aqueous dissociation ([Cd(H2O)7]^2+ = [Cd(OH)(H2O)5]^+ + H2O + H^+) by ωB97M-V/C-PCM//B3LYP-D4 with no outer waters and a literature proton hydration energy (remark: the same calculation in ωB97M-V/SMD missed its lab check) → ionisation constant pKa at 25 °C 6.6
the aqueous equilibrium [Zr(C2O4)(OH)2(H2O)3] ⇌ [Zr(C2O4)(OH)3(H2O)]⁻ + H2O + H⁺, ligand, in any protonation state: oxalate by PBE0-D3(BJ)/SMD//B3LYP-D4 with 12 explicit outer waters (remark: the same calculation in ωB97M-V/SMD missed its lab check; the method's mean absolute error on like measurements is 2.2 log units) → ionisation constant pKa at 25 °C 3.1
the aqueous equilibrium C3H8NO2⁺ ⇌ C3H7NO2 + H⁺, ligand, in any protonation state: β-alaninate by LC-ωPBE-D3(BJ)/SMD//B3LYP-D4 with no outer waters and a literature proton hydration energy (remark: the same calculation in ωB97M-V/SMD missed its lab check; the method's mean absolute error on like measurements is 3.8 log units) → ionisation constant pKa at 25 °C 5.9
proton dissociation step [Co(C2H3N3)(H2O)5]^3+ <=> [Co(C2H3N3)(OH)(H2O)4]^2+ + H^+ in water, ligand, in any protonation state: 1,2,4-triazole by LC-ωPBE-D3(BJ)/SMD//B3LYP-D4 with no outer waters and a literature proton hydration energy (remark: the same calculation in ωB97M-V/SMD missed its lab check; the method's mean absolute error on like measurements is 4.1 log units) → ionisation constant pKa at 25 °C -3.3
dissociation of aqueous [Pd(OH)2(H2O)2] into H⁺ and [Pd(OH)3(H2O)]⁻ by ωB97M-V/C-PCM//B3LYP-D4 with no outer waters and a literature proton hydration energy (remark: the same calculation in ωB97M-V/SMD missed its lab check) → ionisation constant pKa at 25 °C 11.0
the aqueous equilibrium [PbF2(H2O)] ⇌ [PbF2(OH)]⁻ + H⁺ by DLPNO-CCSD(T)/CBS//B3LYP-D4 plus ωB97M-V/SMD solvation with no outer waters and a literature proton hydration energy (remark: the same calculation in ωB97M-V/SMD missed its lab check; the method's mean absolute error on like measurements is 4.4 log units) → ionisation constant pKa at 25 °C 12.1
aqueous equilibrium [FeF3(H2O)2]⁻ ⇌ [FeF3(OH)]²⁻ + H2O + H⁺ by LC-ωPBE-D3(BJ)/SMD//B3LYP-D4 with no outer waters and a literature proton hydration energy (remark: the same calculation in ωB97M-V/SMD missed its lab check; the method's mean absolute error on like measurements is 4.1 log units) → ionisation constant pKa at 25 °C 14.5
aqueous protolytic equilibrium [Cd(C3H4N2)(H2O)5]²⁺ ⇄ [Cd(C3H3N2)(H2O)5]⁺ + H⁺, ligand, in any protonation state: pyrazole by PBE0-D3(BJ)/SMD//B3LYP-D4 with no outer waters and a literature proton hydration energy (remark: the same calculation in ωB97M-V/SMD missed its lab check; the method's mean absolute error on like measurements is 4.1 log units) → ionisation constant pKa at 25 °C 10.3
the aqueous equilibrium [ZrF(OH)(H2O)6]²⁺ ⇌ [ZrF(OH)2(H2O)4]⁺ + H2O + H⁺ by r2SCAN-D4/SMD//B3LYP-D4 with 12 explicit outer waters (remark: the same calculation in ωB97M-V/SMD missed its lab check; the method's mean absolute error on like measurements is 2.6 log units) → ionisation constant pKa at 25 °C 2.1
the aqueous equilibrium [Ru(C3H2O4)(H2O)4]⁺ ⇌ [Ru(C3H2O4)(OH)(H2O)3] + H⁺, ligand, in any protonation state: malonate by r2SCAN-D4/SMD//B3LYP-D4 with no outer waters and a literature proton hydration energy (remark: the same calculation in ωB97M-V/SMD missed its lab check; the method's mean absolute error on like measurements is 4.0 log units) → ionisation constant pKa at 25 °C -1.2
dissociation of aqueous [HfCl3(OH)(H2O)2] into H⁺ and [HfCl3(OH)2(H2O)]⁻ by ωB97M-V/SMD//B3LYP-D4 with 12 explicit outer waters (remark: this method missed its lab check; the method's mean absolute error on like measurements is 1.6 log units) → ionisation constant pKa at 25 °C 2.9, standard molar Gibbs energy of reaction at 25 °C 16.5 kJ mol⁻¹
the aqueous equilibrium [GaCl3(H2O)] ⇌ [GaCl3(OH)]⁻ + H⁺ by ωB97M-V/SMD//B3LYP-D4 with 12 explicit outer waters plus a DLPNO-CCSD(T) correction found without them (remark: the same calculation in ωB97M-V/SMD missed its lab check; the method's mean absolute error on like measurements is 1.9 log units) → ionisation constant pKa at 25 °C 2.0
aqueous protolytic equilibrium [Ga(C5H7O2)(H2O)4]²⁺ ⇄ [Ga(C5H7O2)(OH)(H2O)3]⁺ + H⁺, ligand, in any protonation state: acetylacetonate by DLPNO-CCSD(T)/CBS//B3LYP-D4 plus ωB97M-V/SMD solvation with no outer waters and a literature proton hydration energy (remark: the same calculation in ωB97M-V/SMD missed its lab check; the method's mean absolute error on like measurements is 4.4 log units) → ionisation constant pKa at 25 °C -0.5
aqueous protolytic equilibrium [Fe(C3H4N2)(H2O)5]²⁺ ⇄ [Fe(C3H4N2)(OH)(H2O)4]⁺ + H⁺, ligand, in any protonation state: pyrazole by LC-ωPBE-D3(BJ)/SMD//B3LYP-D4 with no outer waters and a literature proton hydration energy (remark: the same calculation in ωB97M-V/SMD missed its lab check; the method's mean absolute error on like measurements is 4.1 log units) → ionisation constant pKa at 25 °C 9.2
dissociation of aqueous [WF5(OH)] into H⁺ and [WOF5]⁻ by PBE0-D3(BJ)/SMD//B3LYP-D4 with no outer waters and a literature proton hydration energy (remark: the same calculation in ωB97M-V/SMD missed its lab check; the method's mean absolute error on like measurements is 4.1 log units) → ionisation constant pKa at 25 °C -15.7
dissociation of aqueous [As(OH)3] into H⁺ and [AsO(OH)2]⁻ by ωB97M-V/SMD//B3LYP-D4 with 12 explicit outer waters plus a DLPNO-CCSD(T) correction found without them (remark: the same calculation in ωB97M-V/SMD missed its lab check; the method's mean absolute error on like measurements is 1.9 log units; a structure keeps a stray imaginary mode) → ionisation constant pKa at 25 °C 9.1
acid dissociation HSO4⁻ ⇌ SO4²⁻ + H⁺ in aqueous solution, ligand, in any protonation state: sulfate by r2SCAN-D4/SMD//B3LYP-D4 with no outer waters and a literature proton hydration energy (remark: the same calculation in ωB97M-V/SMD missed its lab check; the method's mean absolute error on like measurements is 3.4 log units) → ionisation constant pKa at 25 °C 8.5
[GaCl2(H2O)4]⁺ = [GaCl2(OH)(H2O)2] + H2O + H⁺ (aqueous) by ωB97M-V/SMD//B3LYP-D4 with no outer waters and a literature proton hydration energy (remark: this method missed its lab check; the method's mean absolute error on like measurements is 4.1 log units) → ionisation constant pKa at 25 °C -1.8, standard molar Gibbs energy of reaction at 25 °C -10.2 kJ mol⁻¹
aqueous deprotonation reaction [AlCl2(H2O)4]⁺ → [AlCl2(OH)(H2O)3] + H⁺ by DLPNO-CCSD(T)/CBS//B3LYP-D4 plus ωB97M-V/SMD solvation with no outer waters and a literature proton hydration energy (remark: the same calculation in ωB97M-V/SMD missed its lab check; the method's mean absolute error on like measurements is 4.4 log units; a structure keeps a stray imaginary mode) → ionisation constant pKa at 25 °C 3.2
dissociation of aqueous [WO2F2(H2O)2] into H⁺ and [WO2F2(OH)(H2O)]⁻ by ωB97M-V/SMD//B3LYP-D4 with no outer waters and a literature proton hydration energy (remark: this method missed its lab check; the method's mean absolute error on like measurements is 4.1 log units) → ionisation constant pKa at 25 °C -2.0, standard molar Gibbs energy of reaction at 25 °C -11.2 kJ mol⁻¹
the aqueous equilibrium [Cr(OH)(H2O)5]²⁺ ⇌ [Cr(OH)2(H2O)4]⁺ + H⁺ by r2SCAN-D4/SMD//B3LYP-D4 with 12 explicit outer waters (remark: the same calculation in ωB97M-V/SMD missed its lab check; the method's mean absolute error on like measurements is 2.6 log units) → ionisation constant pKa at 25 °C 3.1
dissociation C4H6O5 ⇌ C4H5O5⁻ + H⁺ in water, ligand, in any protonation state: L-malate by r2SCAN-D4/SMD//B3LYP-D4 with no outer waters and a literature proton hydration energy (remark: the same calculation in ωB97M-V/SMD missed its lab check; the method's mean absolute error on like measurements is 3.4 log units) → ionisation constant pKa at 25 °C 1.0
aqueous conversion of RuO4 and H2O into the RuO4(OH)⁻ anion and H⁺ by ωB97M-V/SMD//B3LYP-D4 with 12 explicit outer waters plus a DLPNO-CCSD(T) correction found without them (remark: the same calculation in ωB97M-V/SMD missed its lab check; the method's mean absolute error on like measurements is 1.9 log units; a large T1 diagnostic; a relaxation didn't converge) → ionisation constant pKa at 25 °C 15.8
dissociation C10H16N2O8 ⇌ C10H15N2O8⁻ + H⁺ in water, ligand, in any protonation state: ethylenediaminetetraacetate by r2SCAN-D4/SMD//B3LYP-D4 with no outer waters and a literature proton hydration energy (remark: the same calculation in ωB97M-V/SMD missed its lab check; the method's mean absolute error on like measurements is 3.4 log units) → ionisation constant pKa at 25 °C 3.0